Computed values

* rock-salt AgCl (space group Fm$\bar{3}$m), Mn$_{Ag}$ center, 1 in every 16 substituted: PBE lattice constant a 5.638 Å, mean distance between the dopant and its 6 nearest neighbours 2.562 Å, lattice volume change on a per-atom basis 1.717 %
* Ag$_{2}$AlGaTe$_{4}$ (space group I$\bar{4}$): PBE lattice constant a 6.442 Å, unit cell dimension c 12.18 Å
* O$_{3}$SnZn (space group R32): r²SCAN lattice constant a 5.270 Å, unit cell dimension c 14.26 Å
* CdTe$_{2}$Zn (space group P3m1), As$_{Te}$ center (next to 1 Cd and 3 Zn), doped with 5.56% arsenic: r²SCAN lattice constant a 4.427 Å, unit cell dimension c 7.383 Å, mean distance between the dopant and its 4 nearest neighbours 2.475 Å, lattice volume change on a per-atom basis -1.631 %
* W4Se5Te3 (space group Pm): rev-vdW-DF2 lattice constant a 5.859 Å, unit-cell edge length b 3.390 Å, unit cell dimension c 13.63 Å
* simple cubic Ge, Bi$_{Ge}$ center, 1 in every 32 substituted: r²SCAN lattice constant a 2.700 Å, mean distance between the dopant and its 6 nearest neighbours 2.860 Å, lattice volume change on a per-atom basis 2.471 %
* Al$_{2}$NP (space group P3m1): PBE lattice constant a 3.493 Å, unit cell dimension c 5.800 Å, mass density 2.682 g/cm3, average nearest-neighbour interatomic distance 2.041 Å, minimum nearest-neighbour distance 1.914 Å
* GaSb$_{3}$Se$_{4}$Te$_{2}$, free-standing 2D crystal: r²SCAN lattice constant a 4.033 Å, unit-cell edge length b 7.253 Å, out-of-plane distance between the outermost atoms 6.770 Å